When gaseous CdF is calculated with PBE0-D3(BJ), the Cd-F distance (centre to ligand) is 1.993 Å, the intrinsic atomic orbital charge on the central Cd is 0.83 e and the Bader charge on the central Cd is 0.71 e.